- Al2Ga2InAs5 [R3m]: PET-MAD-S 1.6 (machine-learned potential) (remark: without LO-TO splitting) top zone-centre optical mode 374 1/cm
- LuNbS6 [Pm]: PBE+D3(BJ) (remark: without LO-TO splitting) top zone-centre optical mode 550 1/cm